Calculated properties

Formula & System & Functional & Bader charge of the reacting N atom at the transition state [e] & Bader charge of the reacting H atom at the transition state [e] \\
\hline
bare Cu(110) & reaction N2H4 → NHNH2* + H* (dissociative adsorption), 1.08 nm² cell & r2SCAN+rVV10 & -0.71 & -0.04 \\